Calculated properties

C₂H₇N₃O₂ (P1̄, No. 2), P = 2 GPa by r2SCAN+rVV10 => hole mass (harmonic mean over directions) 2.908 m_e
YCu₂BiO₂Se₂ (Cm, No. 8) by SevenNet-0 (machine-learned potential) => transverse speed of sound in a polycrystal 1.788 km/s, elastic Debye temperature 232.6 K
Rh₂Pt₃Cu₂ (R3m, No. 160) by PET-OMat-S (machine-learned potential) (remark: without LO-TO splitting) => highest zone-center phonon 248 cm-1
CoNi₇ (I4/mmm, No. 139) by PBEsol+DMFT => largest lasting moment of a d shell in the paramagnet 1.331 μB, largest instantaneous moment of a d shell 1.767 μB, mass enhancement of the quasiparticles 2.513